GaAlNP (Pmn21), neutral N interstitial, 32-atom cell by sX-LDA => calculated maximum bandgap in the neighbourhood of the Fermi energy 0.262 eV, calculated HOMO-LUMO gap 0.262 eV
orthorhombic Sc5Ga2Te (Fmmm), neutral Sc vacancy (12-fold site), supercell of 32 atoms by LDA => near-Fermi-level density of states (DOS, window half-width ≈ 0.4 eV) 1.178 states/eV per atom
rhombohedral CaLaAsSe (R3m) by BEEF-vdW => calculated bandgap energy 0.94 eV
rhombohedral CaMn2SnO6 (R3) by r²SCAN => unit-cell parameter a 5.270 Å, unit-cell parameter c 14.32 Å
hexagonal HfMoSi (P-62m), (10-10) face, 12.1 Å thick by HSEsol => calculated bandgap energy 0.00 eV
tetragonal CaNi4Si6 (I-42m), Zn substituting for Si (8-fold site), sublattice concentration 1/18 by r2SCAN+SOC (remark: doubtful: it includes the strain energy of another functional's geometry) => substitutional energy -0.37 eV
perovskite manganese(II) titanate, (001) face, 10.2 Å thick by SOGGA (remark: not the ground state) => electron affinity 3.74 eV
cubic ScNi4Au (F-43m), neutral Ni vacancy, supercell of 24 atoms by HSE06 => near-Fermi-level density of states (DOS, window half-width ≈ 0.4 eV) 0.346 states/eV per atom, spin polarisation of the electronic states near the Fermi level -37.81 %, total magnetization of the cell 6.291 μ_B, highest spin moment of any atom 0.721 μ_B
tetragonal MgAuZn2 (I-4m2), (100) face, 10.1 Å thick by r²SCAN (remark: doubtful) => electron work function 4.18 eV
orthorhombic TiNb2Ge6 (C222), Sb substituting for Ge (next to 5 Ge, 2 Nb and 3 Ti), sublattice concentration 1/24 by HISS => near-Fermi-level density of states (DOS, window half-width ≈ 0.4 eV) 0.255 states/eV per atom
orthorhombic TiV2Mn (Immm), (100) face, 7.3 Å thick by r²SCAN (remark: doubtful) => near-Fermi-level density of states (DOS, window half-width ≈ 0.2 eV) 0.964 states/eV per atom, spin polarisation of the electronic states near the Fermi level 18.00 %, highest spin moment of any atom 3.979 μ_B
orthorhombic Pb7HgTe8 (Pmmm), neutral Pb vacancy (site 4 of 4), 32-atom supercell, referenced to the pure elements by r²SCAN => formation energy E_f 2.18 eV
NbPd8, (100) surface slab, thickness ≈ 8 Å, indexed as {110} in the underlying cubic cell by rMS-RPBEl => near-Fermi-level density of states (DOS, window half-width ≈ 0.2 eV) 1.089 states/eV per atom
monoclinic Ca3Ta3WN7Cl (Cm), middle impurity pair by r²SCAN => shortest Cl–Cl distance 3.707 Å
monoclinic HfTi7Mo6 (Pm) by PET-MAD-S 1.6 (machine-learned potential) => polycrystalline shear wave velocity 1.936 km s⁻¹, elastic-constant Debye temperature TD 256.9 K
orthorhombic NbCuSn (Pnma), (010) face, 7.8 Å thick by PBEsol => electron work function 4.28 eV
tetragonal LaInO (P4/nmm), (100) face, 4.0 Å thick by HSE06 (remark: doubtful: it includes the strain energy of another functional's geometry) => surface energy γ 0.72 J m-2
trigonal CdZn3S2Te2 (P3m1) by HISS+SOC => calculated bandgap energy 1.29 eV
orthorhombic MgHg2Se3 (Imm2) by r2SCAN+D3(BJ) => V/N 27.9 Å³ per atom
monoclinic Sr4SiGe3F4 (Pm) by PBEsol (remark: doubtful) => electron band mass 0.10 mₑ
zinc-blende ZnSe (F-43m), C substituting for Zn, sublattice concentration 1/16 by HISS => calculated maximum bandgap in the neighbourhood of the Fermi energy 2.089 eV, calculated HOMO-LUMO gap 2.089 eV; vs measured: ZnSe (F-43m): band gap 2.7 eV (p-type)
monoclinic Cd3Zn3S2Te4 (Pm) by PET-OMAD-S (machine-learned potential) => V/N 27.7 Å³ per atom
tetragonal Ca3Ag2Ga (P4/mmm) by r²SCAN => ΔEf -0.35 eV per atom
La7RuPt4 (Cm), neutral Pt-on-La antisite (site 6 of 7), 36-atom cell, from the pure elements by r2SCAN+D3(BJ) => formation energy E_f 1.27 eV
tetragonal VRh2Ga (P4/mmm) by HSE06 (remark: doubtful: it includes the strain energy of another functional's geometry) => ΔEf -0.71 eV per atom
orthorhombic ScHfZr6 (Amm2) by HSE06 => near-Fermi-level density of states (DOS, window half-width ≈ 0.4 eV) 0.589 states/eV per atom
Ta5Mo4Co, (110) film, about 9 Å thick, with Pt for the outermost Co by HSE06 => electron work function 4.83 eV
cubic MgHfPtPd (F-43m), (110) face, 11.4 Å thick by PBEsol => electron work function 4.12 eV
La3In2Ga2 (C2/m) by PBEsol (remark: without LO-TO splitting) => highest Γ-point phonon frequency 227 cm-1
tetragonal ZrMoAl6 (P4/mmm), Hf substituting for Zr, sublattice concentration 1/4 by r2SCAN-L => substitutional energy 0.32 eV
triclinic PdNF (P-1), Cl substituting for F, sublattice concentration 1/12 by optPBE-vdW => near-Fermi-level density of states (DOS, window half-width ≈ 0.4 eV) 0.304 states/eV per atom
monoclinic Pt5Pd7 (Cm), Ag substituting for Pd (site 4 of 7), sublattice concentration 1/21 by PBEsol => substitutional energy 0.21 eV